Simulation summary

Cs2PbSn (C2/c) by r2SCAN+rVV10 => energy of formation -0.41 eV/atom
ZnTlCl3 (No. 63) by r2SCAN meta-GGA => energy of formation -1.28 eV/atom
nickel bromide (No. 166) by r2SCAN+rVV10 => energy of formation -0.69 eV/atom; vs lab value: formation enthalpy = -50.7 kcal/mol (298 K)
BiCaLi (No. 62) by r2SCAN meta-GGA => energy of formation -0.97 eV/atom
Al2Ba2KF11 (No. 139) by r2SCAN meta-GGA => energy of formation -3.94 eV/atom
Zn2MgP2 (No. 164) by r2SCAN meta-GGA => energy of formation -0.49 eV/atom
tin thiohypodiphosphate (No. 7) by DFT-LDA => energy of formation -0.36 eV/atom
In2La4O9 (No. 12) by r2SCAN meta-GGA => energy of formation -3.04 eV/atom